Calculated properties

1. ordered Hf₀.₅Zr₀.₅O₂ (space group Pc), N substitutional on O adjacent to a Ti substitutional on Hf (N_O–Ti_Hf), an ordered alloy, in its lowest form at each charge: DFT-HSE06 (remark: its two charges lie on unlike sites or axes; not checked against measurements) (+1/-1) level relative to the valence band maximum 2.14 eV, pressure dependence of the (+1/-1) level above EV, d(ET − EV)/dP -1 meV/GPa, ∂(E_CBM − ε(+1/-1))/∂P 11 meV/GPa
2. Ge-I, substitutional Al adjacent to substitutional Bi (Al_Ge–Bi_Ge), at the measured lattice, charge 0, C3v symmetry: DFT-PBEsol ⟨d(Al–Ge)⟩ (defect Al, 3 neighbors, 64-site cell, 1 k-point) 2.413 Å
3. gas-phase reaction MoH2Cp2 + C6H5OH → MoH2(OC6H5)Cp + CpH, second reactant: a molecular model of a phenolic hydroxyl; surface modeled: an oxidised carbon mask, or a resist: PBE0-D3(BJ)//ωB97X-D3(BJ) (remark: not checked against measurements; the saddle lies below the separated products; part of the path wasn't followed, so the barrier may be higher) ΔH‡ (298 K, singlet path, vs. separated reactants) 152.1 kJ/mol
4. amorphous InGaZnO4 with 6.9 OH per nm², band of the O-H stretch of OH bonded to Ga and In (one mode per cell) at the reacting site after the step O-H* + AlMe3 → O-AlMe2* + CH4, 1.2 nm² cell: r2SCAN+rVV10 (remark: such values missed their lab check in r2SCAN+rVV10; one small patch, and a learned potential made the glass; the product may have lower forms) harmonic vibrational wavenumber ν̃ 3807 1/cm, anharmonic frequency (Morse estimate) 3621 1/cm, harmonic band position after H → D exchange 2772 1/cm
5. clean β-Si₃N₄(0001) surface, C atom (in C5HF6O2; bonded to O and 2 C, and to N of the surface; one of 2 alike) of reacted hexafluoroacetylacetone (enol) (split into C5HF6O2 (on N and Si) and H (on N)), coverage 0.67 per nm²: HSE06 ΔSCF on r2SCAN+rVV10 geometries (remark: not checked against measurements; the surface is metastable, as it has a lower form; other products may be lower) core-level C 1s binding-energy shift (relative to C bonded to O and 2 C in gaseous Hhfac, a mean over 2 such atoms) -0.76 eV
6. bilayer of MoSiGeN4 (N-Si-N-Mo-N-Ge-N from the bottom) on MoSi2N4 sliding from AbBcBbA BaAcAaB to AbBcBbA CbBaBbC stacking, sites lettered from the bottom, anions in capitals, strained to a common lattice: optB86b-vdW (remark: not checked against measurements; this method probably binds layers somewhat too strongly) interlayer binding energy (in AbBcBbA BaAcAaB stacking) 29.61 meV/Å², sliding barrier (out of AbBcBbA BaAcAaB stacking) 42.82 meV per unit cell, sliding barrier per area (out of AbBcBbA BaAcAaB stacking) 5.771 meV/Å², sliding barrier (out of AbBcBbA CbBaBbC stacking) 0.56 meV per unit cell
7. a free-standing (001) film of 10 cation layers cut from α-PbO2-type (Pbcn) SnO2, indexed on a 4.7 × 5.7 × 5.2 Å cell, bare: r2SCAN+rVV10 (remark: this method missed its lab check) expansion (+) or contraction (−) of the 1–2 cation layer spacing relative to bulk (numbering starts at the outermost layer, both faces averaged) 0.4 %, expansion (+) or contraction (−) of the 2–3 cation layer spacing relative to bulk (numbering starts at the outermost layer, both faces averaged) 1.6 %, expansion (+) or contraction (−) of the 3–4 cation layer spacing relative to bulk (numbering starts at the outermost layer, both faces averaged) -0.2 %, expansion (+) or contraction (−) of the 4–5 cation layer spacing relative to bulk (numbering starts at the outermost layer, both faces averaged) 0.2 %, expansion (+) or contraction (−) of the 5–6 cation layer spacing relative to bulk (numbering starts at the outermost layer, both faces averaged) 0.1 %
8. diamond cubic Si, substitutional Au adjacent to substitutional In (Au_Si–In_Si), charge 0, spin 1, about C3v symmetry, nucleus: Si with 4 Si at 2.35 to 2.36 Å, 7.73 Å from the atom with the most spin, mean of 6 alike: r2SCAN on HSE06 geometries (remark: the ground state is unsure; the isotropic part lacks core polarization) isotropic HFCC of ²⁹Si -3.58 MHz, silicon-29 dipolar hyperfine coupling constant (A∥ − A_iso)/2 -0.94 MHz
9. wurtzite GaN, B substitutional on Ga adjacent to the Ga vacancy (B_Ga–V_Ga), charge 0, C1 symmetry, local vibrational mode: the 3rd highest of 6, in a phonon gap: DFT-r2SCAN (remark: its lab check passed, but had no case like this; the ground state's spin is unsure) harmonic vibrational frequency shift on substituting ¹⁰B for the defect's ¹¹B 3.2 1/cm
10. crystalline LaF₃ (space group P-3c1), etch reaction LaF3(s) + NH3(g) → LaF2(NH2)(g) + HF(g): rev-vdW-DF2//r2SCAN+rVV10 (remark: only r2SCAN+rVV10 has a lab check's verdict) energy of the overall reaction per atom removed 5.46 eV
11. WC (space group P6̄m2), B interstitial defect (Bᵢ), most stable site, B next to 3 C, B taken from α-rhombohedral B: PBEsol on rescaled r2SCAN geometries (remark: not checked against measurements) dissolution energy neglecting zero-point vibrations 0.72 eV
12. single Pd adatom on bare CoSi2(111), ending in a Si-Co-Si trilayer: r2SCAN+rVV10 minimum adatom–Si distance at the TS of the lowest-barrier hop 2.38 Å, saddle-point height over the outermost atom of the clean surface, lowest-energy hopping path 1.54 Å, net atomic charge from Bader analysis at the saddle of the easiest hop -0.33 e, absolute Hirshfeld spin moment of the adatom at the saddle point of the easiest hop 0.00 μ_B